Calculated properties

formula & space group & case & method & remark & result \\
\hline
Ga3Al2SbAs4 & R3m & - & DFT-PBE & - & theoretical density 4.566 g/cm^3; ⟨d_NN⟩ 2.502 angstrom; a-axis lattice constant 4.129 angstrom; c-axis lattice parameter 50.59 angstrom; average Sb-site bond length (4 nearest neighbors) 2.617 angstrom \\
MoNb2TiN4 & No. 156 & +0.5% biaxial strain in the (11-20) plane & DFT-PBE & - & density of states N(E) averaged over approximately E_F ± 0.2 eV 0.390 states/eV per atom; strain energy 0.976 meV atom⁻¹; mean in-plane stress σ_∥ (positive = tensile) 3.219 GPa \\
WSnO5 & No. 51 & -2.4% biaxial strain in the (001) plane, other dimensions held & rev-vdW-DF2 & doubtful & strain energy 19.22 meV atom⁻¹ \\
distrontium rhodate & No. 139 & - & DFT-PBEsol & - & mean atomic volume 13 Å³/atom \\